First-principles data

When ScRu3B2 in P6/mmm is calculated with r2SCAN, the ΔHf is -0.48 eV/atom.

We ran r2SCAN on tetragonal Zn4Cu9La in I4/mcm and found that its ΔHf is -0.16 eV/atom.

When orthorhombic NbScO4 in P21212 is calculated with r2SCAN, the ΔHf is -3.31 eV/atom.

When SnAsTe3 in P21/m is calculated with r2SCAN, the ΔHf is -0.07 eV/atom.

We ran HSE06 on GaAl3N4 in Pm and found that its ΔHf is -1.27 eV/atom.

We ran r2SCAN on orthorhombic AuPd2Ra2 in Cmcm and found that its ΔHf is -0.57 eV/atom.

When hexagonal AlFe3Te2 in P63/mmc is calculated with PBEsol, the ΔHf is -0.15 eV/atom.

We ran r2SCAN on orthorhombic VTaN3 in Pnma and found that its ΔHf is -1.06 eV/atom.

When rocksalt SnSe in Fm-3m is calculated with r2SCAN+rVV10, the ΔHf is -0.44 eV/atom. When SnSe (Pnma) is measured, the formation enthalpy is -91 kJ/mol.

When tetragonal ZrGeAs in P4/nmm is calculated with r2SCAN, the ΔHf is -0.81 eV/atom.

We ran r2SCAN on KCoAs in P4/nmm and found that its ΔHf is -0.33 eV/atom.

When monoclinic WMgTbLiN4 in Pc is calculated with r2SCAN, the ΔHf is -1.18 eV/atom.

When hexagonal Mo3WSe8 in P-6m2 is calculated with r2SCAN+rVV10, the ΔHf is -0.72 eV/atom.

When tetragonal AgP3 in I-42d is calculated with r2SCAN, the ΔHf is 0.08 eV/atom. Experimentally, AgP3 (phase not stated) has a formation enthalpy of -69.1 kJ/mol, or -0.179 eV/atom (298 K, relative to white phosphorus).

We ran r2SCAN on tetragonal Ni4MgP3 in P4/mmm and found that its ΔHf is -0.58 eV/atom.

When rhombohedral Sr2K3P in R-3m is calculated with r2SCAN, the ΔHf is -0.50 eV/atom.

When monoclinic Ti4Cu3Na5O12 in C2/m is calculated with r2SCANh, the ΔHf is -2.42 eV/atom.

When orthorhombic Be2SiO4 in Pnma is calculated with r2SCAN, the ΔHf is -2.94 eV/atom. In experiments on Be2SiO4 (phenacite, R-3), the formation enthalpy is -512.5 kcal/mol (298 K).

When triclinic Nb8NaK7O16F16 in P1 is calculated with r2SCANh, the ΔHf is -3.15 eV/atom.

When rhombohedral GaGeSiP in R3m is calculated with r2SCAN, the ΔHf is -0.24 eV/atom.

We ran r2SCAN on baddeleyite-type TiO2 in P21/c and found that its ΔHf is -3.29 eV/atom. As measured, TiO2 (rutile, P42/mnm) has a formation enthalpy of -944 kJ/mol (298.15 K).

When monoclinic Y3LaBaSi3O13 in P21 is calculated with r2SCAN, the ΔHf is -3.54 eV/atom.

When cubic IrBiK2O6 in Fm-3m is calculated with r2SCAN, the ΔHf is -1.17 eV/atom.

We ran r2SCAN+rVV10 on monoclinic In4Cs4O7 in C2 and found that its ΔHf is -1.64 eV/atom.